First-principles data

formula; symmetry; functional; formation enthalpy [eV atom⁻¹]
SbP3; R3; GGA-PBEsol; 0.08